| formula | symmetry | system | method | remark | result |
|---|---|---|---|---|---|
| decomposition of SiBrI* into SiBr* and I* over Si/Ti-terminated TiSi2(131) in the C54 phase (lattice constants ordered a < b < c) | - | - | harmonic transition-state theory on optB88-vdW//rev-vdW-DF2 | the same calculation in rev-vdW-DF2 missed its lab check on barriers; a bond is so stretched that an adsorbate may be little more than its pieces; the saddle has no imaginary mode on a rigid slab; further bonds break past the saddle | log10 of the forward rate constant in s⁻¹ (200 °C) 10.7; log10 of the forward rate constant in s⁻¹ (300 °C) 11.3; log10 of the forward rate constant in s⁻¹ (400 °C) 11.7 |
| Sn5 supported on 4H-SiC(0001) with one H bonded to every surface Si atom | - | lowest-energy isomer identified, without surface reaction | GGA-PBEsol | the same calculation in r2SCAN+rVV10 missed its lab check; the program warned about an electronic state | binding energy per atom against free atoms (positive if bound) 2.75 eV |
| α-cristobalite SiO2(101) with a single-silanol density of 4.9 nm⁻² | - | band of the O-H stretch of weakly hydrogen-bonded OH bonded to Si (the higher in wavenumber of 2 such; 2 modes per cell) at the reacting site before the step O-H* + Hf(OEt)4 → O-Hf(OEt)3* + EtOH, A_cell = 1.6 nm² | r2SCAN+rVV10 | such values missed their lab check in r2SCAN+rVV10 | harmonic wavenumber (intensity-weighted mean) 3773 cm-1; harmonic wavenumber with D in place of H 2747 cm-1 |
| HfZrO4 | Pc | Ga on Hf's site next to a vacancy of O, on the O site with 2 Hf + 1 Zr neighbours at a mean 2.11 Å, net spin 0 μB at charge +1 and 1 μB at charge 0, in a metastable form at charge +1 | r2SCAN + one-dimensional multiphonon theory with HSE06 coupling | one charge is never the lowest (negative U); from an extrapolated curve; near or past the s-wave limit, so it only shows fast capture; such values missed their lab check badly, and real capture can be far faster | direct multiphonon capture cross-section at 300 K (electron capture at charge +1) 4e-14 cm² |